Computed values

La₄Al₃InO₁₂ in P1̄ by r²SCANh => calculated band gap 5.61 eV
rutile MgF₂ in P4₂/mnm, +2% biaxial strain in the (110) plane by r²SCAN+D3(BJ)-ATM => calculated band gap 7.82 eV; vs experiment: unstrained MgF2 (P42/mnm): band gap 12.2 eV
NbSI2 in C2, on the lattice of NbSBr2 by PBE0 => calculated band gap 2.12 eV
NbWB2 in P-1 by PBEsol+DMFT => calculated band gap 0.00 eV
C₂₀H₁₆ in P1̄ by HISS => calculated band gap 4.08 eV
Pd₆NiBi in P4/mmm, +1% uniaxial strain along [001] by HSE06 => calculated band gap 0.00 eV
LaCuGe in P6₃/mmc by PBEsol => calculated band gap 0.00 eV
Ag₄CuAuNb₂Te₈ in I4̄m2 by PBEsol => calculated band gap 0.96 eV
Co₂Pd₂Cu₃ in Imm2, on the lattice of Co2Pd2Ni3 by PBEsol => calculated band gap 0.00 eV
CdH12TeO9 in R3, on the lattice of MgH12TeO9 by GW (G₀W₀@HSE06) => calculated band gap 6.91 eV
C₄H₁₂Br₄CuN₂ in C2/c by LDA => calculated band gap 0.57 eV
BaMgNi₅P₂ in P4/mmm, -0.5% uniaxial strain along [110] by mBEEF => calculated band gap 0.00 eV